Computed values

crystal  space group  method  remark  result
Ti₅Si₃ on top of CdS(0001)  -  r2SCAN with HSE06 band edges  this method failed a lab check: a barrier's change between two contacts on one III–V crystal; this method failed a lab check: a barrier's change between two nitrides or other such compounds on Si or Ge  electron barrier -0.844 eV; hole barrier 3.01 eV
Zr₂Fe₃Ga  P6₃/mmc, no. 194  DFT (r2SCAN)  -  net moment 0.00 μB/atom
wurtzite-derived orthorhombic ZnSnN₂  Pna2₁, no. 33  DFT (r2SCAN)  -  volume 13.5 Å³/atom
orthorhombic LiC(101) on top of cubic Si(110)  -  r2SCAN+rVV10  -  work of separation 0.681 J/m²; shortest distance across 1.88 Å; interface dipole -1.39 eV
cubic ScPt(110)/antifluorite Na₂O(111) Schottky contact  -  r2SCAN+rVV10 with HSE06 band edges  this method failed a lab check: a barrier's change between two metals on one substrate  electron barrier 0.604 eV; hole barrier 2.99 eV
cubic FeSi(100)/tetragonal AgGaSe₂(101) stack  -  r2SCAN+rVV10 with HSE06 band edges  -  valence offset (film less substrate) 0.546 eV; conduction offset (film less substrate) 0.613 eV
orthorhombic GeSe(001)/tetragonal CuGaS₂(110) stack  -  r2SCAN+rVV10 with HSE06 band edges  -  valence offset (film less substrate) 0.300 eV; conduction offset (film less substrate) -0.552 eV
Al₃Nb gate electrode on amorphous HfO₂  -  r2SCAN with HSE06 band edges  a learned potential made the glass; doubtful  hole barrier 4.35 eV
Immm Sr2PdO3(001) on R-3c Al2O3(0001)  -  r2SCAN+rVV10  -  work of separation 2.28 J/m²; shortest distance across 1.79 Å; interface dipole -2.54 eV
cubic Ca(111) on top of fcc Cu(111), fit 3  -  r2SCAN+rVV10  -  work of separation 2.37 J/m²; shortest distance across 2.65 Å; contact potential -1.65 eV
hexagonal C(0001) on top of tetragonal Ba₄Sb₂O(001)  -  r2SCAN+rVV10  -  shortest distance across 3.12 Å; interface dipole 0.858 eV
vertical MoSeTe/MoₓW₁₋ₓS₂ (x = 0.5) heterostructure of monolayers  -  r2SCAN+rVV10 with HSE06 band edges  this method failed a lab check: barrier for holes  hole barrier from the lower sheet into the upper -1.01 eV
Cmcm YSi(010) on Pm-3m HfIr3(110)  -  r2SCAN+rVV10  -  work of separation 4.63 J/m²; shortest distance across 2.41 Å; contact potential -2.29 eV
trigonal BaZnO₂(011̄2) on top of cubic InP(110)  -  r2SCAN+rVV10  -  work of separation 1.24 J/m²; shortest distance across 2.12 Å; interface dipole -0.927 eV
vertical MoₓW₁₋ₓS₂ (x = 0.75)/PtSe₂ heterostructure of monolayers  -  r2SCAN+rVV10 with HSE06 band edges  -  electron barrier from the lower sheet into the upper 0.0701 eV
CsCl-type PrCd(100) on top of delafossite PtCoO₂(0001), fit 4  -  r2SCAN+rVV10  -  work of separation 5.40 J/m²; shortest distance across 2.27 Å; contact potential -2.39 eV
orthorhombic Ag₂SeO₄(011) on top of orthorhombic BaTiO₃(010)  -  r2SCAN+rVV10  -  work of separation 1.32 J/m²; shortest distance across 2.30 Å; interface dipole -0.365 eV
cubic CdS(110) on top of tetragonal CuInSe₂(110)  -  r2SCAN+rVV10  -  work of separation 1.11 J/m²; shortest distance across 2.25 Å; interface dipole 0.00251 eV
trigonal BaZnO₂(101̄2)/orthorhombic PdSe₂(001) stack, fit 2  -  r2SCAN+rVV10 with HSE06 band edges  -  valence offset (film less substrate) -2.33 eV
Fm-3m Na2S(111) on F-43m InP(110)  -  r2SCAN+rVV10 with HSE06 band edges  -  valence offset (film less substrate) -1.34 eV; conduction offset (film less substrate) 0.859 eV
tetragonal Pd₄Se(100) on top of ilmenite-type CaSnO₃(101̄4)  -  r2SCAN+rVV10  this method failed a lab check: work of separation  work of separation 1.25 J/m²
fcc Cu(111)/rhombohedral Ca₂AsI(0001) Schottky contact  -  r2SCAN+rVV10 with HSE06 band edges  this method failed a lab check: a barrier's change between two metals on one substrate  electron barrier 1.05 eV; hole barrier 1.06 eV
La₃AlGe  Pmc2₁, no. 26  DFT (r2SCAN)  -  largest atomic moment 0.09 μB; magnetisation 0.00 T; size of the spin polarisation at Fermi level 4 %; lead of parallel spins over the best other order 4 meV per magnetic atom
hexagonal SrPd₅(101̄0)/tetragonal AlInAs₂(100) [zincblende (110)] Schottky contact  -  r2SCAN+rVV10 with HSE06 band edges  this method failed a lab check: a barrier's change between two metals on one substrate  electron barrier 0.663 eV; hole barrier 0.735 eV
γ′-Cu₃Al(021) on top of hexagonal SrIn₂P₂(0001)  -  r2SCAN+rVV10  this method failed a lab check: work of separation  work of separation 2.02 J/m²
β-Al₀.₅In₀.₂₅Ga₁.₂₅O₃/β-(AlₓGa₁₋ₓ)₂O₃ (x = 0.375) heterojunction, coherently strained to (001)-oriented β-Ga₂O₃  -  a dielectric-dependent hybrid + spin-orbit coupling  this method failed a lab check: barrier for holes  hole barrier from the first layer into the second 0.103 eV
cubic CaS(100)/hexagonal MoSe₂(0001) stack  -  r2SCAN+rVV10 with HSE06 band edges  -  valence offset (film less substrate) -0.105 eV; conduction offset (film less substrate) 1.89 eV
Au₃Ba gate electrode on amorphous HfO₂  -  r2SCAN with HSE06 band edges  a learned potential made the glass; doubtful  hole barrier 4.35 eV
cubic NaBr(100)/hexagonal Na₃P(0001) stack  -  r2SCAN+rVV10 with HSE06 band edges  -  valence offset (film less substrate) -3.38 eV; conduction offset (film less substrate) 0.804 eV
R32 Ni3S2(10-11) on Pmn21 Cu2CdGeS4(010)  -  r2SCAN+rVV10 with HSE06 band edges  this method failed a lab check: a barrier's change between two metals on one substrate  electron barrier 0.492 eV; hole barrier 1.21 eV
TiN(110) covered by W(110)  -  r2SCAN+rVV10  -  work of separation 3.93 J/m²; work of adhesion (at most twice the metal's surface energy) 3.93 J/m²; contact angle 89.7 degrees; spacing 1.79 Å
P-3m1 Sc2C(0001) on P42/mbc PdSe(001)  -  r2SCAN+rVV10  -  shortest distance across 2.54 Å; interface dipole -0.904 eV